{"compound": "CdSnI₂Br₂", "space_group": "C2/m", "method": "DFT (LDA)", "remark": "doubtful: it includes the strain energy of another functional's geometry", "energy of mixing ΔE_mix (reference states: CdSnBr₄ and CdSnI₄, both in space group C2/m) [meV/atom]": 8.916}